DFT results

## Bi$_{4}$Ba$_{7}$O (C2/m, No. 12)
r2SCAN + spin-orbit coupling results
remark: The undoped crystal's own electrons and holes change the coefficient by 10 μV/K or more up to 10¹⁸ per cm³ at 600 K and up to 10¹⁹ at 900 K, and the second set's often at heavier doping and lower temperature too. Those values, of which some even have their sign reversed, hang on the gap, and on giving electrons and holes the same relaxation time. r2SCAN usually makes a gap too narrow. HSE06 gives these bands a gap of 1.09 eV
undoped Seebeck coefficient (600 K): -528 μV/K
undoped Seebeck coefficient (900 K): -414 μV/K